Computed values

diamond (carbon), Fe at an interstitial site (Fe_i), charge +1, 1 unpaired electron | HSE06 (remark: from a small supercell, whose images affect the defect strongly) | nearest-neighbor Fe–C distance 1.72 Å | spring constant for stretching between iron and the closest carbon atom 28.6 eV/Å² | 2nd to 3rd shortest Fe–C interatomic distance 1.73 Å | radial force constant kr between Fe and each of the 2nd to 3rd closest neighbouring C atoms 25.3 eV/Å² | 4th shortest Fe–C interatomic distance 1.82 Å | spring constant along the line from iron to the 4th closest carbon atom 19.7 eV/Å²